compound & symmetry & case & theory & f component of the site's PAW-sphere spin magnetisation [electrons] \\
\hline
monoclinic hafnia & P2$_{1}$/c, No. 14 & Sr$_{Hf}$–V$_{O}$ pair, charge -1, spin 1/2, on the O site with 3 Hf at a mean 2.08 Å, about C1 symmetry, nucleus: Sr with 6 O at 2.27 to 2.54 Å, part of the defect, 3.74 Å from the atom with the most spin & HSE06 hybrid DFT & 0.002 \\